Formula; Case; Method; Remark; Quadrupole coupling C_Q of ¹⁷O [MHz]; Field-gradient asymmetry η
a-InGaZnO₄ obtained at a quenching rate of 270 K ps⁻¹; "O atom (bonded to 1 Ga and 2 Zn; 3.28 Å from the defect) at an O vacancy holding one H (charge -1; as H on metal; the missing O was bonded to 1 In and 3 Zn; nearest metals In at 1.6 Å, In at 1.8 Å, Zn at 2.0 Å, Zn at 3.6 Å and In at 3.9 Å)"; r²SCAN; "such values missed their lab check; a learned potential made the glass; metals trap two of the electrons, and in HSE06 such forms are almost never as stable as charge +1; includes a lasting rearrangement of the glass"; 4.35; 0.23